DFT results

scalar-relativistic r2SCAN run on isolated Ti⁰–Ga⁰ atom pair, lowest electronic state found, positive if the Ga end is positive finished: dipole moment at R = 0.6 Å = -2.69 D, dipole moment at R = 0.7 Å = -3.39 D, dipole moment at R = 0.8 Å = -3.94 D, dipole moment at R = 0.9 Å = -5.80 D, dipole moment at R = 1 Å = -5.68 D, dipole moment at R = 1.1 Å = -6.07 D
ωB97M-V without VV10//ωB97X-D3(BJ) run on gaseous EtCOMe, name: 2-butanone finished: dipole moment μ = 2.92 D, mean static electronic polarizability volume α′ = 8.09 Å3
scalar-relativistic r2SCAN run on isolated Se⁰–Ag⁰ atom pair, lowest electronic state found, positive if the Ag end is positive finished: dipole moment at R = 2.2 Å = 3.63 D
ωB97M-V without VV10//ωB97X-D3(BJ) run on gaseous MoO2Br, name: bromodioxomolybdenum finished: dipole moment μ = 1.99 D
ωB97M-V without VV10//ωB97X-D3(BJ) run on gaseous CH2CN, name: cyanomethyl radical finished: dipole moment μ = 3.54 D
scalar-relativistic r2SCAN run on isolated Li⁰–N⁰ atom pair, lowest electronic state found, positive if the N end is positive finished: dipole moment at R = 0.6 Å = -2.89 D, dipole moment at R = 0.7 Å = -2.94 D, dipole moment at R = 0.8 Å = -2.88 D, dipole moment at R = 0.9 Å = -2.85 D, dipole moment at R = 1 Å = -2.92 D, dipole moment at R = 1.1 Å = -3.77 D
scalar-relativistic r2SCAN run on an isolated pair of neutral Cu and Nb atoms, lowest electronic state found, positive if the Nb end is positive finished: dipole moment at R = 0.7 Å = 4.04 D, dipole moment at R = 0.8 Å = 4.51 D, dipole moment at R = 0.9 Å = 4.84 D, dipole moment at R = 1 Å = 4.95 D, dipole moment at R = 1.1 Å = 4.87 D, dipole moment at R = 1.2 Å = 4.69 D
PBE0-D3(BJ) run on gaseous GaH2(NHtBu) finished: μ = 1.03 D, orbital energy of the HOMO = -6.75 eV, calculated ε_LUMO − ε_HOMO = 5.96 eV, ZPE correction to the electronic energy = 399.1 kJ/mol, S°_298 = 379 J/(mol K), harmonic frequency of the strongest IR band = 2002 cm^-1
ωB97M-V without VV10//ωB97X-D3(BJ) run on gaseous MoCl2(NCMe)2, name: bis(acetonitrile)dichloromolybdenum finished: dipole moment μ = 0.03 D
rev-vdW-DF2 run on gaseous Ti(C14H18)(Me)2 (C14H18 has SMILES CC1=C(C)C2=C(C)C(C)=C(C)C2=C1C), from the crystal with space group P21/c, 4 formula units per primitive cell finished: μ = 1.23 D, Ti-C bond length (avg.) = 2.287 Å
scalar-relativistic r2SCAN run on an isolated pair of neutral Mo and Cd atoms, lowest electronic state found, positive if the Cd end is positive finished: dipole moment at R = 2.4 Å = -0.37 D, dipole moment at R = 2.6 Å = -0.32 D, dipole moment at R = 2.8 Å = -0.24 D
scalar-relativistic r2SCAN run on isolated Rh⁰–Pt⁰ atom pair, lowest electronic state found, positive if the Pt end is positive finished: dipole moment at R = 0.4 Å = -0.46 D, dipole moment at R = 0.45 Å = -0.31 D, dipole moment at R = 0.5 Å = -2.72 D, dipole moment at R = 0.6 Å = 1.08 D, dipole moment at R = 0.7 Å = -1.89 D, dipole moment at R = 0.8 Å = -1.24 D
scalar-relativistic r2SCAN run on an isolated pair of neutral Be and Ir atoms, lowest electronic state found, positive if the Ir end is positive finished: dipole moment at R = 0.15 Å = -0.60 D, dipole moment at R = 0.2 Å = -0.71 D, dipole moment at R = 0.25 Å = -0.90 D, dipole moment at R = 0.3 Å = -1.12 D, dipole moment at R = 0.35 Å = -1.25 D, dipole moment at R = 0.4 Å = -1.22 D
scalar-relativistic r2SCAN run on an isolated pair of neutral Be and Bi atoms, lowest electronic state found, positive if the Bi end is positive finished: dipole moment at R = 1.6 Å = -1.32 D, dipole moment at R = 1.8 Å = -1.85 D, dipole moment at R = 2 Å = -2.07 D, dipole moment at R = 2.2 Å = 0.87 D
PBE0-D3(BJ) run on gaseous SnCl3(OSiH3) finished: μ = 0.59 D, orbital energy of the HOMO = -9.15 eV, calculated ε_LUMO − ε_HOMO = 6.24 eV, ZPE correction to the electronic energy = 86.2 kJ/mol, S°_298 = 438 J/(mol K), harmonic frequency of the strongest IR band = 960 cm^-1
ωB97X-D3(BJ) run on gaseous Mo(NH2)(OH)Cl3 finished: μ = 4.32 D
ωB97M-V without VV10//ωB97X-D3(BJ) run on gaseous Te(SH), name: (sulfanyl)tellurium finished: dipole moment μ = 0.78 D
scalar-relativistic r2SCAN run on an isolated pair of neutral Na and Ta atoms, lowest electronic state found, positive if the Ta end is positive finished: dipole moment at R = 2 Å = -2.90 D, dipole moment at R = 2.2 Å = -3.52 D, dipole moment at R = 2.4 Å = -3.68 D, dipole moment at R = 2.6 Å = -3.90 D
scalar-relativistic r2SCAN run on isolated Si⁰–Te⁰ atom pair, lowest electronic state found, positive if the Te end is positive finished: dipole moment at R = 2 Å = 0.28 D
scalar-relativistic r2SCAN run on isolated Si⁰–Sc⁰ atom pair, lowest electronic state found, positive if the Sc end is positive finished: dipole moment at R = 1.6 Å = 1.46 D, dipole moment at R = 1.8 Å = 3.68 D, dipole moment at R = 2 Å = 5.00 D, dipole moment at R = 2.2 Å = 3.55 D
scalar-relativistic r2SCAN run on isolated Co⁰–W⁰ atom pair, lowest electronic state found, positive if the W end is positive finished: dipole moment at R = 0.7 Å = 2.19 D, dipole moment at R = 0.8 Å = 1.30 D, dipole moment at R = 0.9 Å = 1.33 D, dipole moment at R = 1 Å = 1.32 D, dipole moment at R = 1.1 Å = 1.05 D, dipole moment at R = 1.2 Å = 0.62 D
ωB97M-V without VV10//ωB97X-D3(BJ) run on gaseous CoCp(C2H4), name: (cyclopentadienyl)(ethylene)cobalt finished: dipole moment μ = 1.26 D
ωB97X-D3(BJ) run on gaseous Si(OSiH3)3(NHC6H5) finished: μ = 1.38 D
PBE0-D3(BJ) run on gaseous Bi(SiMe3)Cl2 finished: μ = 4.38 D, orbital energy of the HOMO = -6.69 eV, calculated ε_LUMO − ε_HOMO = 4.68 eV, ZPE correction to the electronic energy = 297.9 kJ/mol, S°_298 = 481 J/(mol K), harmonic frequency of the strongest IR band = 857 cm^-1
ωB97M-V without VV10//ωB97X-D3(BJ) run on gaseous AlO(OH), name: hydroxooxoaluminium finished: dipole moment μ = 5.47 D
ωB97M-V without VV10//ωB97X-D3(BJ) run on gaseous GeCl3(OAc), name: (acetato)trichlorogermane finished: dipole moment μ = 2.41 D
scalar-relativistic r2SCAN run on isolated Cl⁰–Fe⁰ atom pair, lowest electronic state found, positive if the Fe end is positive finished: dipole moment at R = 1.8 Å = 3.10 D
PBE0-D3(BJ) run on gaseous GaMe3(SMe2) finished: μ = 3.71 D, orbital energy of the HOMO = -6.85 eV, calculated ε_LUMO − ε_HOMO = 6.47 eV, ZPE correction to the electronic energy = 484.1 kJ/mol, S°_298 = 493 J/(mol K), harmonic frequency of the strongest IR band = 738 cm^-1
ωB97X-D3(BJ) run on gaseous RuH(OSi(OH)(OSiH3)2)(C2H5)Cp(CO) (remark: a species has a lower, rearranged form) finished: μ = 5.40 D
scalar-relativistic r2SCAN run on isolated He⁰–Nb⁰ atom pair, lowest electronic state found, positive if the Nb end is positive finished: dipole moment at R = 1.3 Å = 0.47 D, dipole moment at R = 1.4 Å = 0.25 D, dipole moment at R = 1.5 Å = 0.04 D, dipole moment at R = 1.6 Å = -0.15 D, dipole moment at R = 1.8 Å = -0.45 D, dipole moment at R = 2 Å = -0.63 D
ωB97X-D3(BJ) run on gaseous MoH(HCOO)Cp2 finished: μ = 4.09 D
PBE0-D3(BJ) run on gaseous Ni(C5Me5)2 finished: μ = 0.00 D, orbital energy of the HOMO = -4.34 eV, calculated ε_LUMO − ε_HOMO = 4.02 eV, ZPE correction to the electronic energy = 1163.8 kJ/mol, S°_298 = 707 J/(mol K), harmonic frequency of the strongest IR band = 3033 cm^-1